When GeH3Na [Pnma, No. 62] (temperature: 300) is calculated with Boltzmann equation in PET-MAD, on a structure that the potential relaxed and DFT didn't, the MLIP-BTE average phonon linewidth normalized by frequency at 300 K is 20.20 %.
When Mn2AlHf2N5 [R3m] (temperature: 300, grain: 20) is calculated with Boltzmann equation in PET-OMat, on a structure that the potential relaxed and DFT didn't, the MLIP-BTE average phonon linewidth normalized by frequency at 300 K is 8.12 %.